Calculations on Bi on the Sb site in Mg8LaSb6 in R-3, no. 148 (substituted fraction x = 1/12) with HSE06 yield an electronic density of states near the Fermi level (within about 0.4 eV) of 0.197 states/eV per atom.

Calculations on the (11-20) surface of LaCuS2 in P3m1 (8.1 Å film) with r2SCAN yield a surface formation energy of 0.5 J/m2.

With LDA, we obtain for a sheet of OsTlOCl4 in C2/m, no. 12 (2-layer slab) a WF of 6.5 eV.

Calculations on the (001) surface of La2I5 in P21/m (14.7 Å film) with optB88-vdW yield an electronic density of states near the Fermi level (within about 0.2 eV) of 0.615 states/eV per atom.

With PBEsol, we obtain for a neutral vacancy on the I sublattice (4-fold site) in Li2TlI3 in P-4m2, no. 115 (48-atom supercell) a calculated width of the largest electronic gap close to EF of 2.581 eV and a calculated E_LUMO − E_HOMO of 0.000 eV.

With PBEsol, we obtain for Ca2PtO4 in Pbam an electron band mass of 0.99 m_0.

Calculations on Sr4Li4CuAg3O8 in Pm with HSE06 yield a density of 4.909 g cm⁻³, a ⟨dNN⟩ of 2.016 Å, a unit-cell parameter a of 5.382 Å, a b of 5.511 Å, a cell length c of 10.19 Å and an interaxial angle β in the conventional cell of 90.24 °.

With HSE12s, we obtain for a neutral Ti vacancy in Sr3Ti2AlO9 in P-3m1 (45-atom cell) an electronic density of states near the Fermi level (within about 0.4 eV) of 0.458 states/eV per atom.

Calculations on a (010) film of TiPt2 (~8 Å thick, outermost Pt replaced by Ni) with r2SCAN (remark: doubtful) yield a WF of 4.0 eV.

With r²SCAN+SOC, we obtain for Zn on the Mg site in MgLaNi2P2 in P-3m1, no. 164 (substituted fraction x = 1/4) a substitutional energy of 0.8 eV.

Calculations on neutral interstitial O in KB2SbO6 in R-3, no. 148 (40-atom host supercell, chemical potentials taken from the elemental phases) with BEEF-vdW (remark: doubtful: it includes the strain energy of another functional's geometry) yield a formation enthalpy of 1.9 eV.

With r2SCAN, we obtain for RaGaAs (11-20) in P3m1, no. 156 (film thickness 6.5 Å) an E_vac − E_VBM of 2.9 eV.

With LDA, we obtain for MnFe2Ni3 (1 0 1) in P4/mmm, no. 123 (film thickness 4.8 Å) a net magnetic moment μ of 1.8 μB/atom.

With GAM, we obtain for a neutral Mg vacancy in MgFe2 in Fd-3m (24-atom cell) an electronic density of states near the Fermi level (within about 0.4 eV) of 0.962 states/eV per atom, a spin polarisation in the vicinity of the Fermi level of -64.34 %, a net μ_spin per cell of 42.12 μB and a maximum atom-resolved spin moment of 2.765 μB.

Calculations on the (0 0 1) surface plane of Sr2SiO4 (strontium orthosilicate) in Fddd, no. 70 (film thickness 16.1 Å) with HSE06 yield an electron affinity (EA) of 1.8 eV.

Calculations on S on the As site in In4NPAs2 in P-42m, no. 111 (substituted fraction x = 1/8) with r2SCAN yield an electronic density of states near the Fermi level (within about 0.4 eV) of 0.091 states/eV per atom.